Computed values

Task: estimate the MACE-MPA-0 (machine-learned potential) result for AsLa in P63/mmc (started as wurtzite).
Answer: shear modulus (Hill average) 17.32 GPa, Young's modulus (Hill average) 47.16 GPa and energy relative to the rocksalt structure 212.5 meV/atom

Q: What does r²SCAN give for Ag3Co3Sn2 in Pmm2?
A: The net magnetic moment is 0.64 μB/atom.

Q: What does GGA-PBE give for a sheet of HfSn2S4Se2 (+1.2% biaxial strain in its plane) (remark: doubtful)?
A: The electron affinity is 5.75 eV.

Task: estimate the GGA-PBE result for antiperovskite Cr3GaN.
Answer: density of states within about 0.2 eV of the Fermi level 1.046 states/eV per atom

Task: estimate the GGA-PBEsol result for MgPb2S2Se in Imm2.
Answer: volume 24.1 Å³/atom

Q: What does PET-OMat-S (machine-learned potential) give for HgPb3STe3 in Pmm2?
A: The formation energy is -0.32 eV/atom.

Q: What does MS2 give for HfLu in P-6m2?
A: The density of states within about 0.2 eV of the Fermi level is 1.177 states/eV per atom and the mean Fermi velocity is 2.953 10⁵ m/s.

Task: estimate the GGA-PBEsol result for AsMn2P in Pmn21 (+1.5% biaxial strain in the (001) plane).
Answer: calculated band gap 0.00 eV